Calculations on NbTa2N3 [No. 143] with PW91 (remark: doubtful: it includes the strain energy of another functional's geometry) yield a ΔHf of -1.21 eV/atom.

With PBE+D3(BJ), we obtain for NbReS2Se2 [P3m1] a near-Fermi-level density of states (DOS, window half-width ≈ 0.2 eV) of 0.739 states/eV per atom, a spin polarization near the Fermi level of 8.79 % and a maximum site-projected spin moment of 0.151 μ_B.